First-principles data

formula, space group, case, theory, vacuum work function [eV]
ScPdSi, Pnma, (100) surface, DFT (r2SCAN), 2.74
LiSc4Ge4, Pnma, (101) surface, DFT (r2SCAN), 3.75
Ge4 Hf3 Sc2(30-2), P21/c, -, DFT (r2SCAN), 3.85
Co5 Mo1 Ti6(123), Immm, -, DFT (r2SCAN), 4.34
Sc2BiO, P4/nmm, (001) surface, DFT (r2SCAN), 3.23
Co1 Fe6 Ge1(0001), R-3m, -, DFT (r2SCAN), 4.61
Mg4 Pd1 Y1(201), Pmma, -, DFT (r2SCAN), 3.36
Ag1 Bi3(10-11), R-3m, -, r2SCAN+rVV10, 4.13
SmMnSi2, Cmcm, (061) surface, DFT (r2SCAN), 3.87
C3 Ho2 Ta2(20-1), C2/m, -, DFT (r2SCAN), 2.85
Al1 Co4 Mn3(112), I4/mmm, -, DFT (r2SCAN), 4.12
Fe1 Ni6 Zr2(100), C2/m, -, DFT (r2SCAN), 3.92